Computed values

We ran r2SCAN on S on C's site next to a vacancy of Si in 4H-SiC (P63mc) (4H polytype, charge -2, Cs symmetry, atom: the defect's S, with 3 Si as neighbours) and found that its single-atom (Einstein) wavenumber (stiffest axis, with all other atoms held) is 403 cm-1, its single-atom (Einstein) wavenumber (middle axis, with all other atoms held) is 401 cm-1 and its single-atom (Einstein) wavenumber (softest axis, with all other atoms held) is 312 cm-1.